| formula | space group | system | functional | remark | substitution energy E<sub>sub</sub> [eV] |
|---|---|---|---|---|---|
| PdSe<sub>2</sub> (palladium diselenide) | Pa-3 | substitutional chromium on the palladium site (Cr<sub>Pd</sub>), 1 out of 8 | r²SCAN | - | -0.7 |
| Y<sub>6</sub>SbP<sub>2</sub>Se<sub>3</sub> | P-1 | substitutional arsenic on the phosphorus site (As<sub>P</sub>), 1 out of 6 | vdW-DF-C09 | doubtful: it includes the strain energy of another functional's geometry | 0.3 |
| Hf<sub>2</sub>Nb<sub>2</sub>WC<sub>5</sub> | R3m | substitutional phosphorus on the carbon site (P<sub>C</sub>) (next to 6 Hf), 1 out of 20 | GGA-PBEsol | - | 1.2 |
| TaWS<sub>3</sub>Se | - | substitutional chlorine on the sulfur site (Cl<sub>S</sub>) (site 1 of 3) in a sheet, 1 out of 18 | r²SCAN | - | -0.2 |
| chalcopyrite cadmium germanium phosphide | - | substitutional fluorine on the phosphorus site (F<sub>P</sub>), 1 out of 16 | r²SCAN | - | -1.4 |
| Ba<sub>2</sub>BiTaO<sub>6</sub> | R-3 | substitutional yttrium on the barium site (Y<sub>Ba</sub>), 1 out of 6 | r²SCAN | - | 0.5 |
| In<sub>2</sub>GaAs<sub>2</sub>Sb | P1 | substitutional zinc on the gallium site (Zn<sub>Ga</sub>) (next to 3 As and 1 Sb), 1 out of 6 | GGA-PBEsol | - | 0.4 |
| Sc<sub>6</sub>Si<sub>2</sub>C | Fm-3m | substitutional zirconium on the scandium site (Zr<sub>Sc</sub>), 1 out of 24 | GGA-PBEsol | - | 0.1 |
| GeSe<sub>2</sub> (germanium diselenide) | I-42d | substitutional cobalt on the germanium site (Co<sub>Ge</sub>), 1 out of 10 | GGA-PBEsol | - | 1.4 |
| L10 AuCu | - | substitutional mercury on the gold site (Hg<sub>Au</sub>), 1 out of 16 | r²SCAN | doubtful: two programs disagree under PBEsol | 0.5 |
| In<sub>4</sub>Al<sub>4</sub>P<sub>7</sub>As | Pm | substitutional gallium on the indium site (Ga<sub>In</sub>) (site 3 of 4), 1 out of 8 | LDA | doubtful: it includes the strain energy of another functional's geometry | -0.4 |
| Al6C3N2 | R-3m | Br substituting for N, 1 in 8 | MACE-MPA-0 (machine-learned potential) | - | 3.6 |
| ScRhTe | F-43m | Ru substituting for Rh, 1 in 8 | GGA-PBEsol | - | 1.3 |
| Sc<sub>2</sub>InAlN<sub>4</sub> | Cmmm | substitutional magnesium on the aluminum site (Mg<sub>Al</sub>), 1 out of 6 | GGA-PBEsol | - | 1.4 |
| AgCuHgGeTe4 | I-4 | Cd substituting for Hg, 1 in 5 | HSE06 | - | -0.7 |
| TiN (titanium nitride) | - | substitutional nickel on the titanium site (Ni<sub>Ti</sub>), 1 out of 16 | LDA | doubtful: it includes the strain energy of another functional's geometry | 5.3 |
| zeta′-Au<sub>5</sub>Sn | - | substitutional niobium on the gold site (Nb<sub>Au</sub>) (next to 10 Au and 2 Sn), 1 out of 20 | HSE06 | - | 0.5 |
| BaTiS4 | C2/c | Nb substituting for Ti, 1 in 8 | LDA | doubtful: it includes the strain energy of another functional's geometry | 1.5 |
| PdAl<sub>2</sub> | Pnma | substitutional gallium on the aluminum site (Ga<sub>Al</sub>) (10-fold site), 1 out of 16 | rev-vdW-DF2 | doubtful: it includes the strain energy of another functional's geometry | 0.1 |
| Hf<sub>4</sub>RhPd<sub>3</sub> | Pm | substitutional gold on the palladium site (Au<sub>Pd</sub>) (site 2 of 3), 1 out of 12 | GGA-PBEsol | - | 0.3 |
| LiIrBi<sub>2</sub>O<sub>6</sub> | R3 | substitutional germanium on the bismuth site (Ge<sub>Bi</sub>) (site 2 of 2), 1 out of 6 | GGA-PBEsol | - | 0.0 |
| ThRh<sub>4</sub>B<sub>4</sub> | P4<sub>2</sub>/nmc | substitutional gadolinium on the thorium site (Gd<sub>Th</sub>), 1 out of 4 | GGA-PBEsol | - | 0.1 |
| MgCrO4 | C2/m | P substituting for O (site 3 of 5), 1 in 32 | HSE06 | - | 2.1 |
| ZrTiTa2Si8 | Pmm2 | Pb substituting for Ti, 1 in 4 | r²SCAN+rVV10 | doubtful: it includes the strain energy of another functional's geometry | 6.3 |